DFT results

| Crystal | Case | Method | Remark | Result |
|---|---|---|---|---|
| polar orthorhombic (Pca21) ZrO2 with Sr on 6.25% of the cation sites and compensating vacancies on 3.12% of the O sites | stress-free, one quasi-random Zr30Sr2O62 cell, lowest unconstrained path found for polarization reversal in 32 formula units | r2SCAN+rVV10 | not checked against measurements | ferroelectric switching energy barrier 21.9 meV per formula unit |
| 4H-carborundum | interstitial B atom (B_i), 4H polytype, charge +1, atom: Si with 4 C at 1.84 to 1.94 Å and 1 B at 2.21 Å, 2.2 Å from the defect | r2SCAN ΔSCF | such values missed their lab check; the frozen core may make Si's shifts 10 to 20% too large | Si 2p core-level shift relative to the same site in the perfect crystal 1.03 eV; Si 2p binding energy minus its site-averaged value in the defect-free lattice 1.01 eV; initial-state Si 2p binding-energy shift with respect to the corresponding site in the pristine crystal 1.07 eV; final-state term of the Si 2p CLS (referenced to the equivalent site in the defect-free bulk) -0.04 eV |
| gas-phase reaction GaF3(C2H4) → GaF3 + C2H4 | - | PBE0-D3(BJ) | - | Ga-C bond length to the leaving ligand in the reactant 2.474 angstrom; total Mayer-Wiberg bond order to the leaving ligand 0.33; q_Bader(leaving ligand) in the reactant 0.16 e; De to unrelaxed fragments 95 kJ/mol |
| reaction MoH(Cp)* → Mo(Cp)* + H* on Mo(110) | - | rev-vdW-DF2 | this method missed its lab check | activation energy from the adsorbed reactant 0.33 eV |